Calculated properties

Calculations on N on O's site with added H (charge +5; spin moment 1 μB; 1.1 Å into the amorphous InGaZn4O7 from the interface; nearest its centre are O at 0.9 Å, H at 1.3 Å and N at 1.3 Å) in a stack of amorphous Al2O3 on amorphous InGaZn4O7 with PBEsol on HSE06 geometries (remark: atoms' shifts narrowly missed their lab check; one small model of the interface; includes a wider rearrangement of the stack; atoms move off their sites) yield a defect-induced initial-state O 1s CLS of a single atom at 3.7 Å from the centre of the defect of 0.98 eV, a defect-induced initial-state O 1s binding-energy shift for one atom 3.8 Å from the defect center (lower-valued of 2 site types at that distance) of 0.54 eV, a defect-induced initial-state O 1s binding-energy shift for one atom 3.8 Å from the defect center (higher-valued of 2 site types at that distance) of 0.82 eV, a defect-induced initial-state Zn 2p CLS of a single atom at 4.4 Å from the centre of the defect of 0.89 eV and a defect-induced initial-state O 1s CLS of a single atom at 4.4 Å from the centre of the defect of 1.15 eV.